Computed values

Calculations on H-decorated C_Si near the interface of SiO$_2$ on 4H-SiC(11-20) (6.8 Å into the 4H-SiC from interface 1) with HISS (remark: one site in one model; the same calculation in HSE06 missed its lab check) yield a +1/0 CTL referenced to the 4H-SiC VBM of 1.66 eV and a 0/-1 CTL referenced to the 4H-SiC VBM of 3.05 eV.